DFT results

We ran r2SCAN+U on BiMnInO₆ in P-31c, no. 163 (600 K) and found that its lattice thermal conductivity along the a axis within a single 100 nm grain is 3.3 W/m·K, its lattice thermal conductivity along the b axis within a single 100 nm grain is 3.3 W/m·K and its c-axis lattice thermal conductivity of a single 100 nm grain is 3.5 W/m·K. We ran r2SCAN with spin–orbit coupling on holes in h-tungsten(VI) oxide in P6₃/mcm, no. 193 and found that its Seebeck coefficient S at T = 900 K and doping concentration 1e+18 cm⁻³ is 807 μV/K, its Seebeck coefficient S at T = 900 K and doping concentration 1e+19 cm⁻³ is 613 μV/K, its Seebeck coefficient S at T = 900 K and doping concentration 1e+20 cm⁻³ is 414 μV/K and its Seebeck coefficient S at T = 900 K and doping concentration 1e+21 cm⁻³ is 214 μV/K.